Ba2CuAu6Si [No. 166] by DFT (r2SCAN) -> intensity reflection coefficient at 450 nm 50 %, intensity reflection coefficient at 550 nm 47 %, intensity reflection coefficient at 633 nm 54 %, intensity reflection coefficient at 650 nm 55 %
Ba2Ag4Zn3In [No. 115] by DFT (r2SCAN) -> intensity reflection coefficient at 450 nm 71 %, intensity reflection coefficient at 550 nm 76 %, intensity reflection coefficient at 633 nm 70 %, intensity reflection coefficient at 650 nm 69 %
LaRhPdSn2 [P4/nmm] by DFT (r2SCAN) -> intensity reflection coefficient at 450 nm 40 %, intensity reflection coefficient at 550 nm 53 %, intensity reflection coefficient at 633 nm 55 %, intensity reflection coefficient at 650 nm 55 %
Mg5Zn [No. 8] by DFT (r2SCAN) -> intensity reflection coefficient at 450 nm 91 %, intensity reflection coefficient at 550 nm 90 %, intensity reflection coefficient at 633 nm 90 %, intensity reflection coefficient at 650 nm 89 %
CaPt2In7 [No. 139] by DFT (r2SCAN) -> intensity reflection coefficient at 450 nm 62 %, intensity reflection coefficient at 550 nm 66 %, intensity reflection coefficient at 633 nm 70 %, intensity reflection coefficient at 650 nm 69 %
UCu4Au [No. 216] by DFT (r2SCAN) -> intensity reflection coefficient at 450 nm 54 %, intensity reflection coefficient at 550 nm 53 %, intensity reflection coefficient at 633 nm 47 %, intensity reflection coefficient at 650 nm 46 %
BaCuAuGe2 [No. 119] by DFT (r2SCAN) -> intensity reflection coefficient at 450 nm 47 %, intensity reflection coefficient at 550 nm 44 %, intensity reflection coefficient at 633 nm 44 %, intensity reflection coefficient at 650 nm 42 %
Cu2GeF6 [No. 136] by DFT (r2SCAN) -> intensity reflection coefficient at 450 nm 7 %, intensity reflection coefficient at 550 nm 8 %, intensity reflection coefficient at 633 nm 8 %, intensity reflection coefficient at 650 nm 8 %